[r2SCAN+rVV10] single Pt adatom on the Cu(111) surface: adatom–Cu bond length (shortest) at the lowest-barrier diffusion transition state = 2.38 angstrom, hTS of the easiest hop (zero at the clean surface's outermost atom) = 1.85 angstrom, Bader charge at the transition state of the lowest-barrier hop = -0.48 e, unsigned Hirshfeld spin moment of the adatom in the transition state for the easiest hop = 0.00 Bohr magnetons
[DD-PBE0 on HSE06 geometries] 3C-silicon carbide in F-43m, no. 216, O_{C}–v_{Si} center, 3C polytype, charge -1, spin 1/2, about Cs symmetry, nucleus: Si with 4 C at 1.88 to 1.89 Å, 4.63 Å from the atom with the most spin, mean of 2 alike (remark: the isotropic part lacks core polarization): ²⁹Si isotropic hyperfine coupling constant = -5.28 MHz, axial component b of the ²⁹Si hyperfine tensor (A∥ = a + 2b) = -1.10 MHz
[rev-vdW-DF2] individual indium atom on a bare (0001)-oriented alpha-Al2O3 substrate, without surface reaction (remark: the same calculation in r2SCAN+rVV10 missed its lab check): adatom binding energy Eb, free-atom reference (positive = bound) = 1.59 eV
[r2SCAN on r2SCAN+rVV10 geometries] Mo(110) surface with a 1/2 ML (2×1) oxygen overlayer in threefold sites, surface Mo atom (bonded to 2 O, H and 10 Mo; 1.1 Å below the adsorbate-free surface's top heavy atom; one of 2 alike) beside reacted AsH3 (split into AsH (on Mo) and 2 × H (on Mo)), coverage = 0.89/nm2 (remark: other products may be lower): ground-state QTAIM charge of Mo = 0.73 e, final-state Bader charge of Mo, including the core-hole charge = 0.26 e